Computed values

Task: estimate the r2SCAN, for the best-conducting or the mean polarisation result for Ca1 Ge2 Ni1 (Cmcm) (remark: above a zero of ε1 at 2.19 eV that is too damped to count).
Answer: energy of the lowest plasmon for the best-conducting or the mean polarisation 15.50 eV